Simulation summary

O penetration into Rh(100), the most weakly bound atom of an adsorbed layer of 10.4 O atoms/nm² (6 per cell), with the others left on the surface, from its most stable site on the surface to that up to 2.15 Å deep | BEEF-vdW on rescaled rev-vdW-DF2 geometries (remark: not checked against measurements; the layer reconstructs the surface, and other reconstructions may be lower) | zero-point-exclusive overall barrier height 0.94 eV
rock-salt Al$_{0.75}$Sc$_{0.25}$N doped with 8.33 at.% B (cation basis), stress-free, one quasi-random Al32Sc12B4N48 cell | r²SCAN+rVV10 | effective coordination number of nitrogen 4.4 | average bond length of N 1.923 angstrom
isolated slab with 12 metal-atom layers built from bulk P21/c HfO$_{2}$ in the ($\bar{1}$01) orientation, bare | PBEsol on r²SCAN+rVV10 geometries (remark: not checked against measurements) | surface energy (mean of both faces) 1.49 J m-2 | E − E(bulk monoclinic P21/c) 269.5 meV per cation | absolute vacuum-level difference between the two surfaces 0.00 eV
reaction Ti(C6H6)2* → Ti(cyclo[CCHCHCHCHCH])(C6H6)* + H* on Al-terminated Al3Ti(110) | r²SCAN+rVV10//rev-vdW-DF2 (remark: this method puts whole depositions too far uphill) | energy of reaction with all species adsorbed separately -0.46 eV